compound; space group; method; bulk modulus B_0 [GPa]
W3VS8; Pmm2; GFN1-xTB (tight binding); 56